Computed values

## aluminium nitride (P63mc, No. 186), brittle cleavage along a (10-10) sheet of Si solutes occupying N lattice sites, wurtzite structure, 1.62 Si per nm² or 1 per 4 primitive cells of the plane, neutral cell, cut between atomic planes 1.79 Å apart, with Al and N outermost on both sides
DFT-r2SCAN results
remark: on a k-mesh that may miss the band edges
calculated band gap at a rigid opening of 0.25 Å: 0.90 eV
calculated band gap at a rigid opening of 0.45 Å: 0.92 eV
calculated band gap at a rigid opening of 0.65 Å: 0.90 eV
calculated band gap at a rigid opening of 0.9 Å: 0.86 eV
calculated band gap at a rigid opening of 1.4 Å: 0.83 eV
calculated band gap at a rigid opening of 2.2 Å: 0.86 eV